Simulation summary

crystal  space group  case  theory  remark  result
Ga1 Ge1 Li1 N4 Si1  Pc, no. 7  -  r2SCANh  -  volume 10.4 Å³ per atom
Ba1 C5 Ga4  Pm, no. 6  -  r2SCAN+rVV10  -  volume 15.8 Å³ per atom
Cu4 F12 Rb3  Im3̄m, no. 229  -  PBEsol  -  density 4.84 g/cm³; states at Fermi level 0.31 per eV per atom
Cu2 Ga1  R3̄m, no. 166  without spin polarization  r2SCAN  -  formation energy -0.06 eV per atom
Ba1 I6 Ru1  P3̄1m, no. 162  -  r2SCAN  -  formation energy -0.74 eV per atom
Ga2 N3 Re1  Cmc2₁, no. 36  -  r2SCAN  -  volume 11.5 Å³ per atom
Fe6 Li10 O32 P8 V1  P1, no. 1  -  r2SCAN+U  -  swelling with the Li, against the emptied crystal 6.5 %; mean voltage for removing all the Li 3.80 V; mean binding energy of the Li 3.80 eV; energy above rivals with all the Li removed 106 meV per atom; specific energy as a cathode for Li 838 Wh/kg
Pb1 Se4 Sr3  Cmcm, no. 63  -  r2SCAN+rVV10  -  volume 29.9 Å³ per atom
In1 P5 Zn4  Cmc2₁, no. 36  -  r2SCAN+rVV10  -  net magnetic moment 0.00 μB per atom
Nb2V5Cu3  P21/m  -  r2SCAN  -  net magnetic moment 0.00 μB per atom
W1 Zr1  R3̄m, no. 166  -  r2SCAN  the magnetic order is undecided  net magnetic moment 0.04 μB per atom
Sc2CrMoN4  Cc  -  r2SCAN+U  -  volume 10.6 Å³ per atom
Mn3 Sc1 Si1  C2/m, no. 12  -  r2SCAN  -  largest atomic moment 3.94 μB; magnetisation 0.00 T; size of the spin polarisation at Fermi level 15 %
Ge1 Mn2 Ti1  Fm3̄m, no. 225  -  r2SCAN  -  density 6.83 g/cm³; energy above competing phases 160 meV/atom; cohesive energy 4.03 eV/atom; states at Fermi level 0.56 per eV per atom
Cu1 O6 Sr2 Ta1  I4/m, no. 87  -  r2SCAN+U  -  net magnetic moment 0.00 μB per atom
C2 Fe4 Mn3 Si2 V3  F4̄3m, no. 216  (100) slab  r2SCAN  -  surface energy 2.80 J/m²